Relaxed structures from a DFT study of interstitial Ni at the As core of the Lomer edge dislocation in GaAs (F-43m)

They can include metastable forms and reference structures, such as a clean host or a free molecule. Learned potentials proposed many of the starting structures, and made any amorphous part.

The defect in the dipole's cell (As280Ga280Ni), relaxed in r2SCAN:
561
Lattice="19.9079 -20.1493 -2.0116 19.9108 20.1493 1.9971 0 0 16.0337" pbc="T T T"
Ga 20.083 -17.9 -0.025
As 18.128 -16.494 0.008
As 22.136 -16.481 -0.035
Ga 24.446 -12.262 -0.014
Ga 20.452 -12.231 -0.013
Ga 16.549 -12.134 -0.005
Ga 12.639 -11.984 -0.002
As 26.522 -10.872 -0.013
As 22.463 -10.796 -0.013
As 10.622 -10.677 -0.002
As 14.64 -10.674 -0.005
As 18.535 -10.745 -0.007
Ga 8.629 -6.672 -0.002
Ga 12.593 -6.67 -0.005
Ga 16.494 -6.559 -0.006
Ga 20.364 -6.47 -0.009
Ga 24.374 -6.464 -0.011
Ga 28.457 -6.387 -0.017
Ga 32.561 -6.406 -0.024
As 10.61 -5.358 -0.004
As 6.722 -5.22 -0.002
As 14.499 -5.22 -0.005
As 18.351 -5.033 -0.008
As 22.315 -5.023 -0.009
As 26.353 -4.974 -0.012
As 34.667 -5.017 -0.04
As 30.508 -4.875 -0.024
Ga 9.393 -1.235 -0.004
Ga 11.828 -1.235 -0.003
Ga 5.545 -0.818 0
Ga 15.675 -0.82 -0.007
Ga 1.526 -0.728 0
Ga 19.691 -0.74 -0.007
Ga 23.729 -0.697 -0.009
Ga 37.316 -0.692 -0.008
Ga 27.821 -0.62 -0.011
Ga 33.224 -0.623 -0.018
As 36.9 -2.194 1.943
As 32.769 -2.088 1.945
As 19.691 -19.19 1.998
Ga 18.325 -15.057 1.996
Ga 22.301 -15.092 1.996
As 24.38 -13.704 1.995
As 20.358 -13.641 1.996
As 16.484 -13.512 1.998
Ga 18.53 -9.353 1.997
Ga 22.456 -9.356 1.995
Ga 26.501 -9.388 1.993
Ga 10.616 -9.331 2
Ga 14.625 -9.328 1.998
As 8.606 -8.016 2.001
As 12.622 -8.012 1.999
As 16.576 -7.928 1.998
As 20.47 -7.892 1.996
As 24.465 -7.922 1.994
As 28.51 -7.877 1.992
Ga 10.606 -4.025 2
Ga 6.832 -3.857 2.002
Ga 14.38 -3.859 2
Ga 18.155 -3.621 1.997
Ga 22.125 -3.593 1.995
Ga 34.772 -3.591 1.962
Ga 26.212 -3.52 1.993
Ga 30.482 -3.394 1.979
As 8.781 -2.508 2
As 12.432 -2.51 2.001
As 5.103 -2.209 2.005
As 16.105 -2.211 1.998
As 20.045 -2.146 1.997
As 24.054 -2.116 1.995
As 28.212 -2.026 1.993
Ga 8.192 1.912 2.002
Ga 13.051 1.91 1.998
Ga 4.078 2.108 2.005
Ga 17.182 2.098 1.997
Ga 21.196 2.146 1.996
Ga 25.137 2.207 1.996
Ga 35.98 2.154 2.01
Ga 28.803 2.687 1.994
Ga 32.296 2.665 1.999
As 10.622 3.106 2
As 6.26 3.476 2.002
As 14.995 3.465 1.999
As 19.101 3.583 1.997
As 23.074 3.636 1.996
As 26.778 3.934 1.993
As 34.334 3.903 1.992
As 30.556 4.264 1.999
Ga 8.604 7.719 1.999
Ga 12.635 7.713 1.998
Ga 16.714 7.861 1.998
Ga 20.707 7.897 1.997
Ga 24.601 8.008 1.995
Ga 28.516 8.169 1.995
As 10.618 9.239 1.998
As 14.632 9.258 1.998
As 18.691 9.332 1.998
As 22.613 9.395 1.995
As 26.507 9.47 1.995
Ga 24.637 13.592 1.997
Ga 16.759 13.666 1.994
Ga 20.769 13.675 1.998
As 18.812 15.118 1.996
As 22.777 15.12 2
Ga 20.084 -17.899 4.019
As 18.128 -16.495 3.984
As 22.137 -16.48 4.027
Ga 24.446 -12.261 4.004
Ga 20.452 -12.231 4.006
Ga 16.549 -12.134 4.001
Ga 12.639 -11.984 4
As 26.522 -10.871 4
As 22.463 -10.796 4.002
As 10.622 -10.677 4.002
As 14.639 -10.674 4.002
As 18.535 -10.745 4.002
Ga 8.628 -6.673 4.005
Ga 12.593 -6.67 4.003
Ga 16.493 -6.559 4.002
Ga 20.364 -6.47 4.001
Ga 24.373 -6.465 3.999
Ga 28.457 -6.385 3.998
Ga 32.559 -6.402 3.997
As 10.608 -5.358 4.004
As 6.721 -5.221 4.005
As 14.499 -5.22 4.003
As 18.351 -5.033 4.001
As 22.314 -5.023 4
As 26.351 -4.974 3.998
As 34.663 -5.005 3.996
As 30.507 -4.869 3.997
Ga 9.389 -1.234 4.004
Ga 11.824 -1.234 4.004
Ga 36.902 -0.891 3.994
Ga 5.533 -0.809 4.007
Ga 15.673 -0.819 4.002
Ga 33.044 -0.777 3.996
Ga 1.487 -0.742 4.008
Ga 19.688 -0.74 4.001
Ga 23.723 -0.696 3.999
Ga 27.814 -0.617 3.998
As 7.742 0.534 4.006
As 13.477 0.53 4.003
As 3.654 0.707 4.008
As 17.552 0.695 4.001
As 21.584 0.745 4
As 25.619 0.814 4
As 35.066 0.852 3.993
As 29.271 1.347 3.998
As 31.755 1.313 3.997
Ni 37.34 1.352 3.999
Ga 10.623 4.633 4.004
Ga 6.418 4.919 4.006
Ga 14.835 4.907 4.003
Ga 18.889 5.006 4.001
Ga 22.857 5.052 4
Ga 26.688 5.305 3.998
Ga 34.395 5.285 3.996
Ga 30.541 5.574 3.997
As 8.592 6.218 4.005
As 12.656 6.211 4.003
As 16.799 6.409 4.002
As 20.819 6.474 4.001
As 24.671 6.63 3.999
As 28.528 6.832 3.998
As 32.557 6.824 3.996
Ga 10.611 10.739 4.003
Ga 14.638 10.746 4.002
Ga 18.688 10.777 4.002
Ga 22.612 10.789 4
Ga 26.514 10.818 3.999
As 16.673 12.21 4.001
As 20.668 12.248 4
As 24.561 12.219 4
As 12.621 12.259 4
Ga 18.979 16.542 4.009
Ga 22.955 16.538 4.006
As 21.052 18.009 3.999
As 19.559 -19.373 5.976
Ga 18.294 -15.078 6.006
Ga 22.297 -15.091 6.033
As 20.34 -13.658 6.007
As 24.376 -13.703 6.016
As 16.478 -13.507 6.008
Ga 18.529 -9.353 6.006
Ga 22.456 -9.356 6.007
Ga 26.501 -9.387 6.006
Ga 10.616 -9.332 6.006
Ga 14.625 -9.328 6.006
As 8.606 -8.016 6.008
As 12.621 -8.012 6.007
As 16.575 -7.927 6.007
As 20.469 -7.892 6.006
As 24.465 -7.921 6.005
As 28.509 -7.876 6.005
Ga 10.606 -4.026 6.008
Ga 6.832 -3.857 6.008
Ga 14.38 -3.859 6.007
Ga 18.155 -3.621 6.005
Ga 22.125 -3.592 6.004
Ga 34.773 -3.59 6.03
Ga 26.212 -3.519 6.003
Ga 30.483 -3.394 6.014
As 8.781 -2.508 6.008
As 12.431 -2.51 6.008
As 5.104 -2.209 6.009
As 16.105 -2.211 6.006
As 36.901 -2.194 6.046
As 20.045 -2.145 6.005
As 24.054 -2.116 6.003
As 32.769 -2.087 6.047
As 28.213 -2.026 6.003
Ga 8.192 1.913 6.01
Ga 13.051 1.911 6.007
Ga 4.079 2.109 6.01
Ga 17.182 2.098 6.005
Ga 21.196 2.146 6.005
Ga 25.137 2.206 6.004
Ga 35.977 2.154 5.98
Ga 28.803 2.686 6.002
Ga 32.296 2.664 5.994
As 10.622 3.107 6.009
As 6.26 3.476 6.01
As 14.995 3.466 6.007
As 19.101 3.583 6.006
As 23.074 3.636 6.005
As 26.778 3.934 6.004
As 34.333 3.904 6
As 30.556 4.264 5.995
Ga 8.604 7.719 6.01
Ga 12.635 7.714 6.008
Ga 16.713 7.861 6.007
Ga 20.706 7.897 6.005
Ga 24.6 8.007 6.003
Ga 28.516 8.169 6.001
As 10.618 9.239 6.009
As 14.631 9.259 6.008
As 18.69 9.332 6.006
As 22.612 9.395 6.004
As 26.507 9.47 6.002
Ga 24.637 13.591 6.003
Ga 16.748 13.665 6.007
Ga 20.768 13.67 6.005
As 18.806 15.108 6.006
As 22.774 15.116 6.004
Ga 19.95 -17.999 8
As 22.047 -16.552 8.007
As 18.076 -16.503 8.006
Ga 24.444 -12.262 8.019
Ga 20.441 -12.237 8.011
Ga 16.546 -12.133 8.013
Ga 12.635 -11.982 8.008
As 26.52 -10.871 8.013
As 22.456 -10.802 8.01
As 10.619 -10.675 8.011
As 14.636 -10.673 8.011
As 18.532 -10.744 8.012
Ga 8.629 -6.674 8.013
Ga 12.593 -6.67 8.011
Ga 16.493 -6.559 8.011
Ga 20.364 -6.469 8.009
Ga 24.374 -6.463 8.009
Ga 28.458 -6.385 8.012
Ga 32.561 -6.406 8.017
As 10.609 -5.358 8.012
As 6.723 -5.221 8.012
As 14.498 -5.22 8.011
As 18.35 -5.032 8.009
As 22.315 -5.022 8.008
As 26.353 -4.973 8.008
As 34.668 -5.017 8.032
As 30.509 -4.874 8.018
Ga 9.393 -1.235 8.013
Ga 11.828 -1.236 8.012
Ga 5.545 -0.818 8.014
Ga 15.675 -0.819 8.01
Ga 1.527 -0.728 8.016
Ga 19.691 -0.74 8.009
Ga 23.729 -0.697 8.008
Ga 37.316 -0.692 7.996
Ga 27.821 -0.62 8.008
Ga 33.224 -0.623 8.011
As 7.745 0.532 8.012
As 13.479 0.53 8.011
As 3.673 0.703 8.012
As 17.554 0.695 8.009
As 21.587 0.745 8.008
As 25.626 0.817 8.008
As 35.429 0.819 8.004
As 29.288 1.343 8.004
As 31.775 1.345 8.005
Ga 10.62 4.632 8.014
Ga 6.411 4.917 8.017
Ga 14.834 4.907 8.011
Ga 18.888 5.006 8.01
Ga 22.856 5.052 8.008
Ga 26.684 5.307 8.007
Ga 34.387 5.298 7.993
Ga 30.538 5.571 7.998
As 8.588 6.216 8.015
As 12.654 6.21 8.013
As 16.798 6.409 8.011
As 20.817 6.474 8.009
As 24.669 6.631 8.008
As 28.526 6.831 8.003
As 32.547 6.83 8.001
Ga 10.611 10.739 8.015
Ga 14.638 10.746 8.013
Ga 18.687 10.777 8.011
Ga 22.612 10.789 8.008
Ga 26.514 10.817 8.006
As 16.673 12.21 8.013
As 20.668 12.248 8.01
As 24.562 12.219 8.006
As 12.621 12.259 8.016
Ga 18.979 16.542 8.003
Ga 22.956 16.537 8.004
As 21.052 18.008 8.011
As 19.554 -19.394 10.014
Ga 18.294 -15.089 10.013
Ga 22.259 -15.135 10.013
As 20.33 -13.664 10.013
As 24.348 -13.728 10.011
As 16.478 -13.513 10.015
Ga 18.528 -9.35 10.014
Ga 22.453 -9.356 10.012
Ga 26.504 -9.383 10.013
Ga 10.616 -9.333 10.017
Ga 14.622 -9.327 10.015
As 8.606 -8.017 10.017
As 12.62 -8.012 10.016
As 16.574 -7.927 10.015
As 20.468 -7.891 10.013
As 24.464 -7.922 10.012
As 28.512 -7.875 10.014
Ga 10.611 -4.027 10.017
Ga 6.841 -3.861 10.017
Ga 14.382 -3.86 10.016
Ga 18.157 -3.621 10.013
Ga 22.129 -3.592 10.012
Ga 26.22 -3.517 10.011
Ga 34.829 -3.524 10.01
Ga 30.52 -3.364 10.011
As 8.787 -2.509 10.017
As 12.435 -2.51 10.017
As 5.117 -2.211 10.019
As 16.107 -2.211 10.014
As 20.047 -2.145 10.013
As 24.059 -2.115 10.012
As 36.995 -2.116 10.004
As 28.224 -2.023 10.011
As 32.827 -2.029 10.012
Ga 8.178 1.911 10.018
Ga 13.049 1.91 10.015
Ga 4.05 2.104 10.019
Ga 17.181 2.098 10.013
Ga 21.195 2.146 10.013
Ga 25.134 2.206 10.012
Ga 35.929 2.209 10.007
Ga 28.798 2.681 10.009
Ga 32.267 2.683 10.011
As 10.615 3.105 10.017
As 6.239 3.471 10.018
As 14.994 3.465 10.015
As 19.1 3.583 10.014
As 23.072 3.636 10.013
As 26.775 3.932 10.011
As 34.288 3.936 10.007
As 30.531 4.278 10.008
Ga 8.601 7.718 10.02
Ga 12.634 7.713 10.018
Ga 16.713 7.861 10.015
Ga 20.706 7.897 10.013
Ga 24.6 8.008 10.012
Ga 28.516 8.168 10.008
As 10.617 9.238 10.019
As 14.631 9.258 10.017
As 18.691 9.332 10.015
As 22.612 9.395 10.012
As 26.507 9.47 10.01
Ga 24.638 13.591 10.009
Ga 16.76 13.666 10.02
Ga 20.769 13.675 10.013
As 18.813 15.118 10.016
As 22.777 15.119 10.009
Ga 19.95 -17.999 12.027
As 22.047 -16.552 12.018
As 18.076 -16.503 12.02
Ga 24.442 -12.263 12.005
Ga 20.441 -12.237 12.015
Ga 16.545 -12.132 12.017
Ga 12.635 -11.981 12.024
As 26.519 -10.874 12.01
As 22.456 -10.802 12.014
As 10.619 -10.675 12.023
As 14.636 -10.673 12.019
As 18.531 -10.744 12.017
Ga 8.632 -6.675 12.022
Ga 12.594 -6.671 12.02
Ga 16.494 -6.559 12.019
Ga 20.365 -6.469 12.017
Ga 24.377 -6.462 12.014
Ga 28.468 -6.377 12.014
Ga 32.58 -6.384 12.013
As 10.611 -5.359 12.021
As 6.726 -5.223 12.022
As 14.5 -5.22 12.02
As 18.352 -5.032 12.018
As 22.317 -5.022 12.016
As 26.357 -4.971 12.014
As 34.694 -4.981 12.013
As 30.525 -4.857 12.014
Ga 9.394 -1.235 12.021
Ga 11.829 -1.236 12.021
Ga 5.547 -0.818 12.023
Ga 15.676 -0.82 12.019
Ga 1.535 -0.737 12.025
Ga 19.691 -0.74 12.018
Ga 23.729 -0.696 12.016
Ga 37.327 -0.695 12.011
Ga 27.822 -0.619 12.015
Ga 33.237 -0.62 12.013
As 7.745 0.531 12.023
As 13.479 0.53 12.019
As 3.672 0.7 12.024
As 17.554 0.695 12.018
As 21.587 0.745 12.017
As 25.626 0.817 12.017
As 35.432 0.82 12.011
As 29.287 1.344 12.015
As 31.775 1.344 12.014
Ga 10.615 4.63 12.021
Ga 6.4 4.914 12.023
Ga 14.833 4.906 12.019
Ga 18.888 5.006 12.018
Ga 22.855 5.052 12.017
Ga 26.684 5.305 12.015
Ga 34.377 5.308 12.013
Ga 30.53 5.577 12.014
As 8.58 6.212 12.021
As 12.652 6.208 12.02
As 16.797 6.407 12.019
As 20.817 6.474 12.018
As 24.669 6.63 12.016
As 28.52 6.837 12.015
As 32.539 6.838 12.013
Ga 10.612 10.738 12.026
Ga 14.642 10.746 12.022
Ga 18.691 10.776 12.02
Ga 22.613 10.79 12.016
Ga 26.516 10.816 12.015
As 16.678 12.209 12.024
As 20.67 12.25 12.017
As 24.563 12.219 12.014
As 12.624 12.257 12.03
Ga 22.977 16.53 12.016
Ga 19.011 16.553 12.019
As 21.088 18.008 12.015
Ga 18.294 -15.077 14.021
Ga 22.297 -15.092 13.993
As 20.34 -13.658 14.019
As 24.375 -13.704 14.007
As 16.478 -13.506 14.022
Ga 18.529 -9.353 14.022
Ga 22.456 -9.356 14.016
Ga 26.501 -9.389 14.014
Ga 10.617 -9.332 14.028
Ga 14.625 -9.328 14.024
As 8.607 -8.016 14.028
As 12.622 -8.012 14.025
As 16.576 -7.927 14.023
As 20.469 -7.893 14.02
As 24.465 -7.922 14.017
As 28.51 -7.878 14.013
Ga 10.611 -4.026 14.025
Ga 6.841 -3.861 14.026
Ga 14.383 -3.859 14.025
Ga 18.157 -3.621 14.022
Ga 22.129 -3.592 14.021
Ga 26.22 -3.518 14.019
Ga 34.829 -3.524 14.015
Ga 30.52 -3.365 14.017
As 8.787 -2.509 14.025
As 12.435 -2.51 14.026
As 5.117 -2.211 14.028
As 16.107 -2.211 14.023
As 20.047 -2.145 14.022
As 24.059 -2.115 14.021
As 36.994 -2.116 14.018
As 28.223 -2.023 14.019
As 32.827 -2.029 14.014
Ga 8.178 1.911 14.028
Ga 13.049 1.91 14.024
Ga 4.05 2.104 14.03
Ga 17.181 2.098 14.022
Ga 21.195 2.146 14.021
Ga 25.134 2.206 14.021
Ga 35.929 2.209 14.016
Ga 28.798 2.681 14.02
Ga 32.267 2.683 14.016
As 10.615 3.105 14.025
As 6.238 3.471 14.027
As 14.994 3.465 14.024
As 19.1 3.582 14.022
As 23.072 3.636 14.022
As 26.775 3.932 14.02
As 34.288 3.936 14.019
As 30.532 4.278 14.02
Ga 8.599 7.715 14.024
Ga 12.634 7.711 14.024
Ga 16.714 7.86 14.023
Ga 20.708 7.896 14.022
Ga 24.6 8.009 14.02
Ga 28.515 8.169 14.022
As 10.615 9.232 14.025
As 14.632 9.256 14.024
As 18.692 9.33 14.023
As 22.612 9.396 14.02
As 26.506 9.471 14.021
Ga 24.642 13.588 14.02
Ga 16.766 13.675 14.024
Ga 20.775 13.673 14.022
As 18.823 15.12 14.023
As 22.784 15.116 14.021
As 19.559 -19.374 14.052
As 7.745 0.532 16.033
As 13.479 0.53 16.028
As 3.673 0.703 16.037
As 17.554 0.695 16.026
As 21.587 0.745 16.025
As 25.626 0.817 16.025
As 35.429 0.819 16.019
As 29.288 1.343 16.025
As 31.775 1.345 16.022
Ga 10.619 4.631 16.028
Ga 6.41 4.916 16.029
Ga 14.834 4.907 16.028
Ga 18.889 5.006 16.026
Ga 22.856 5.052 16.026
Ga 26.684 5.307 16.023
Ga 34.387 5.298 16.033
Ga 30.537 5.571 16.03
As 8.587 6.214 16.029
As 12.654 6.208 16.029
As 16.799 6.408 16.028
As 20.818 6.474 16.026
As 24.669 6.631 16.024
As 28.526 6.832 16.026
As 32.547 6.83 16.025
Ga 10.612 10.737 16.024
Ga 14.642 10.746 16.026
Ga 18.691 10.776 16.026
Ga 22.613 10.79 16.025
Ga 26.515 10.818 16.026
As 16.678 12.209 16.024
As 20.67 12.249 16.027
As 24.562 12.221 16.026
As 12.623 12.256 16.019
Ga 22.977 16.53 16.027
Ga 19.011 16.553 16.027
As 21.088 18.008 16.028
